Calculated properties

[DFT (r2SCAN)] CaMgZn (Amm2, orthorhombic), (100) slab: specific surface energy = 0.81 J/m2
[DFT (r2SCAN)] TbFeAl (Amm2, orthorhombic), (001) slab: specific surface energy = 1.50 J/m2
[DFT (r2SCAN)] La2MnSb4 (P-4m2, tetragonal): density ρ = 6.57 g/cm^3, energy above the lowest-energy combination of other phases = 35 meV/atom, cohesive energy per atom = 3.96 eV atom⁻¹, electronic density of states at the Fermi level N(EF) = 0.34 per eV per atom
[DFT (r2SCAN)] CuIn3P2Te2 (P-4m2, tetragonal): volume per atom = 27.9 Å³ per atom
[the study of adsorption in HSE06 (starting from r²SCAN's structures)] SmIr3B2 (P6/mmm, hexagonal), (10-11) slab: adsorption energy E_ads of H at the HSE06 level = -0.84 eV, adsorption energy E_ads of S at the HSE06 level = -2.327 eV, difference in adsorption energies (H minus S) at the HSE06 level = 1.48 eV
[r²SCAN+U] Sc11CrW12O48 (P2/m, monoclinic): bulk elastic modulus = 219 GPa
[r²SCAN+rVV10] Li2MgPb (Fm-3m, cubic): density ρ = 5.33 g/cm^3, energy above the lowest-energy combination of other phases = 32 meV/atom, cohesive energy per atom = 2.34 eV atom⁻¹, electronic density of states at the Fermi level N(EF) = 0.21 per eV per atom
[hybrid DFT (HSE06)] high-pressure orthorhombic iron tetraphosphide: calculated Eg = 1.84 eV; vs expt.: FeP4 (monoclinic, P21/c): band gap 0.32 eV (300 K, thermal gap, twice the resistivity activation energy, resistivity vs temperature)
[hybrid DFT (HSE06)] Ba2HfTiO6 (Fm-3m, cubic): calculated direct band gap = 3.99 eV, calculated SOC-corrected band gap = 3.96 eV; vs expt.: BaHf0.5Ti0.5O3 (alloy, amorphous): optical gap 4.6 eV (film, spectroscopic ellipsometry)
[r²SCAN+rVV10] ZrSI (Pmmn, orthorhombic): volume per atom = 27.8 Å³ per atom
[hybrid DFT (HSE06)] Dy4Ti3SnO14 (R-3m, rhombohedral) (remark: 4f levels left out): calculated direct band gap = 4.75 eV
[r²SCAN+rVV10] AlHf3N4 (Pm-3m, cubic): bulk elastic modulus = 261 GPa